Q: What does GGA-PBEsol give for P$_\text{S}$ (site 1 of 3) in Mo$_{2}$S$_{3}$Se (P3m1, no. 156) (on 1 of 12 sublattice sites) (remark: doubtful: it includes the strain energy of another functional's geometry)?
A: The energy of substitution is 1.69 eV.

Task: estimate the GGA-PBE result for the (100) surface plane of lutetium nickel borocarbide (I4/mmm, no. 139) (6.9 Å thick).
Answer: WF 4.17 eV

Q: What does GGA-PBEsol give for the (010) surface plane of In$_{3}$PAsSb (Cm, no. 8) (4.4 Å thick)?
A: The electron affinity (EA) is 3.64 eV.

Q: What does GGA-PBEsol give for ZrHfN$_{2}$ (I4$_{1}$/amd, no. 141)?
A: The unit cell dimension a is 4.526 Å, the lattice constant c is 9.047 Å, the crystallographic density D$_{x}$ is 10.67 g/cm³, the mean distance to the closest neighbouring atom is 2.237 Å and the shortest interatomic distance d$_{min}$ is 2.229 Å.

Q: What does GGA-PBEsol give for V$_\text{Re}$[0] in ReWO$_{6}$ (P4/mmm, no. 123) (relative to the pure elements, supercell of 32 atoms) (remark: doubtful: it includes the strain energy of another functional's geometry)?
A: The energy of formation is 12.79 eV.

Task: estimate the PBE+D3(BJ) result for Ge$_\text{Si}$[0] in Ge$_{3}$SiO$_{8}$ (C2/m, no. 12) (relative to the pure elements, supercell of 48 atoms) (remark: doubtful: it includes the strain energy of another functional's geometry).
Answer: energy of formation 3.55 eV

Task: estimate the PBE+D3 result for the (11-20) surface of InGaBP3 (P3m1) (3.7 Å film).
Answer: electron affinity (EA) 3.85 eV

Q: What does LDA give for a sheet of GaInSeTe (P3m1, no. 156) (1-layer-thick film) (remark: doubtful)?
A: The electron affinity (EA) is 4.67 eV.

Task: estimate the PET-OMat-S (machine-learned potential) result for Ge$_\text{Se}$[0] in GaAuGeSe$_{4}$ (I-4, no. 82) (relative to the pure elements, supercell of 35 atoms).
Answer: energy of formation 1.55 eV

Task: estimate the LDA result for the (11-20) surface plane of ZnMgSe$_{2}$ (R3m, no. 160) (10.2 Å thick).
Answer: valence band maximum below the vacuum level 5.95 eV

Task: estimate the PET-OMAD-S (machine-learned potential) result for Hf3ZrSi4Se2S2 (I4mm).
Answer: average volume per atom 17.0 Å³ per atom

Task: estimate the PET-OMat-S (machine-learned potential) result for the (010) surface plane of Ge$_{2}$BiSbTe$_{5}$ (Cm, no. 8) (6.2 Å thick).
Answer: surface energy 0.05 J m-2